First-principles data

transition-state theory on r²SCAN+rVV10 gives the reaction [C2H4S2]H* + Ru(EtCp)2 → [C2H4S2]Ru(EtCp)* + EtCpH (Ru(EtCp)2 = bis(ethylcyclopentadienyl)ruthenium) at a full inhibitor layer of 1,2-ethanedithiol (bound by ethanedithiol → C2H5S2* + ½ H2; 3.4 per nm²) on bare (100) face of TiN (A = 1.78 nm², P = 10 Pa) (remark: not checked against measurements; an unconfirmed saddle; other bonds change too; the reference layer relaxed to a lower form; with estimated vibrations) a Arrhenius activation energy of the reaction from the adsorbed state (250 °C) of 2.42 eV, a log10 of the prefactor of the reaction from the adsorbed state in s⁻¹ (250 °C) of 13.5, a log10 of the rate constant of the reaction from the adsorbed state in s⁻¹ (250 °C) of -9.8, a log10 of the reverse rate constant in s⁻¹ (250 °C) of 1.3 and a log10 of the reaction probability per collision (250 °C) of -20.8. ωB97M-V//r²SCAN+rVV10 predicts that the reaction Ru(tmm)(CO)3 → Ru(tmm)(CO)2* + CO (Ru(tmm)(CO)3 = tricarbonyl(trimethylenemethane)ruthenium) at a full inhibitor layer of octylphosphonic acid (bound by OctPO3H2 + OH* → PC8H18O3* + H2O; 4.1 per nm²), less one molecule per cell, on amorphous SiO2 with 4.1 OH per nm² (1.45 nm² cell) (remark: not checked against measurements; a higher saddle may lie on the way; from a constrained structure, not a true saddle; one patch of a glass that a learned potential made; the reference layer relaxed to a lower form; the slab has a lower form) has a transition-state energy (relative to the separated reactants) of 1.70 eV, an activation barrier (from the adsorbed state) of 2.33 eV and a shift of the transition-state energy by the inhibitor (inhibited less uninhibited surface, each at its best site) of 0.87 eV. transition-state theory on optB88-vdW//r²SCAN+rVV10 gives the reaction O-H* + InCp → O-In* + CpH (InCp = (cyclopentadienyl)indium) on amorphous HfO2 with 6.7×10¹⁴ OH/cm² (A = 1.19 nm², P = 10 Pa) (remark: not checked against measurements; one patch of a glass that a learned potential made) a Arrhenius activation energy of desorption of the gaseous product (250 °C) of 0.38 eV and a log10 of the rate constant of desorption of the gaseous product in s⁻¹ (250 °C) of 12.4. transition-state theory on optB88-vdW//r²SCAN+rVV10 gives the reaction MoCl5 → MoCl4* + Cl* at a full inhibitor layer of phenol (bound by phenol → C6H5O* + ½ H2; 2.7 per nm²) on W (110), bare (A = 1.48 nm², P = 10 Pa) (remark: not checked against measurements; a higher saddle may lie on the way; other bonds change too; the inhibitors move aside, over an unknown barrier; the product can fall back, so it assumes a further step that takes 1 s; with estimated vibrations) a log10 of the net rate per site in s⁻¹, ignoring competing reactions (250 °C) of -2.7, a log10 of the net rate per site in s⁻¹, ignoring competing reactions (400 °C) of -2.7 and a log10 of the net rate per site in s⁻¹, ignoring competing reactions (550 °C) of -4.7. rev-vdW-DF2//r²SCAN+rVV10 gives the reaction RuO4 → RuO3* + O* at a full inhibitor layer of acetic acid (bound by AcOH → C2H3O2* + ½ H2; 7.6 per nm²) on bare Ru(0001) (1.57 nm² cell) (remark: not checked against measurements; from a constrained structure, not a true saddle; the inhibitors move aside, over an unknown barrier; the top may be a constrained point on the way into the layer) a transition-state energy (relative to the separated reactants) of 0.34 eV and a shift of the transition-state energy by the inhibitor (inhibited less uninhibited surface, each at its best site) of 4.88 eV. r²SCAN+rVV10 gives the reaction MoOF3* + H2 → MoHF3(OH)* on Cu2O(100) with 5.6 bridging OH per nm² (a model of copper's native oxide), carrying the product of O-H* + MoOF4 → O-MoOF3* + HF (1.43 nm² cell) (remark: the precursor's own reaction is doubtful) a H-O distance at the transition state (a bond that the reaction forms) of 1.15 Å, a Mo-H distance at the transition state (a bond that the reaction forms) of 1.86 Å, a H-H distance at the transition state (a bond that the reaction breaks) of 1.20 Å and a lower bound on the transition state's imaginary frequency of 1246 cm-1. transition-state theory on r²SCAN+rVV10 gives the reaction MoCl5 → MoCl4* + Cl* at a full inhibitor layer of (dimethylamino)trimethylsilane (bound by SiMe3(NMe2) → SiC5H14N* + ½ H2; 1.9 per nm²) on bare Cu(110) (1.08 nm² cell, gas at 10 Pa) (remark: not checked against measurements; an unconfirmed saddle; the inhibitors move aside, over an unknown barrier; with estimated vibrations) a Arrhenius activation energy of the reaction from the adsorbed state (400 °C) of 0.51 eV, a log10 of the prefactor of the reaction from the adsorbed state in s⁻¹ (400 °C) of 13.2, a log10 of the rate constant of the reaction from the adsorbed state in s⁻¹ (400 °C) of 9.4, a log10 of the reverse rate constant in s⁻¹ (400 °C) of 7.1 and a log10 of the forward rate per site in s⁻¹, ignoring the reverse reaction (400 °C) of 4.1.